First-principles data

We ran r2SCAN+rVV10 on non-crystalline Ti20.3Nb7.9Lu4.6O67.2 (remark: a learned potential made the glass; this method failed its lab check; its conductivities tend to be low) and found that its thermal conductivity (Allen-Feldman, 600 K) is 1.11 W m⁻¹ K⁻¹.